First-principles data

Q: What does vdW-DF3-opt1 give for TaAu5 (C2/m)?
A: The density of states within about 0.2 eV of the Fermi level is 0.467 states/eV per atom.

Q: What does r²SCAN+D3(BJ)-ATM give for a Bi dopant on a Ba site (Bi(Ba)) (10-fold site) in tetragonal Ba₃O₅Si (#140) (1 in 12) (remark: doubtful: differences from other cells or methods may come from unequal k-meshes, smearings or other settings)?
A: The largest spin moment on one atom is 0.141 μB.

Task: estimate the HSE result for NaCl-type AsIn (remark: doubtful).
Answer: density of states within about 0.4 eV of the Fermi level 0.483 states/eV per atom

Task: estimate the PBEsol+DMFT result for a Re dopant on a Ni site (Re(Ni)) in L10 FeNi (1 in 16).
Answer: largest lasting moment of a d shell in the paramagnet 2.167 μB and largest instantaneous moment of a d shell 2.548 μB

Task: estimate the GGA-PBEsol result for tetragonal Al₅NiPt₂Ru₂ (#123).
Answer: formation energy -0.81 eV/atom

Q: What does vdW-DF-cx give for a Co dopant on a Ni site (Co(Ni)) in tetragonal NbNi₂Si₂ (#139) (1 in 10) (remark: doubtful: it includes the strain energy of another functional's geometry)?
A: The substitution energy is 0.17 eV.

Q: What does r²SCAN+SOC give for a Ge dopant on an Al site (Ge(Al)) in orthorhombic AlCY (#63) (1 in 12)?
A: The density of states within about 0.4 eV of the Fermi level is 0.183 states/eV per atom.

Q: What does r²SCAN give for a Zr dopant on a Sr site (Zr(Sr)) in antiferrodistortive O₃SrTi (1 in 8) (remark: doubtful)?
A: The substitution energy is 2.40 eV.